DFT results

ordered AlSb₀.₅As₀.₅ (P4̄m2), interstitial N, ordered alloy; DD-RSH-CAM; N–Al nearest-neighbour bond length for charge +1 1.80 Å; N–Al nearest-neighbour bond length for charge 0 1.80 Å; N–Al nearest-neighbour bond length for charge -2 1.88 Å; N–Al nearest-neighbour bond length for charge -3 1.91 Å